Calculated properties

Si: silicon with 1 Li and 1 H added, and 1 Si removed, in charge state −2, structure 10f890 was studied in PBEsol, where its energy referenced to the starting point equals -0.55 eV.
Within PBEsol, HfO2: monoclinic HfO2 with 1 C and 2 N added, and 2 O removed, structure b0844b is found to have an energy referenced to the starting point of 4.02 eV.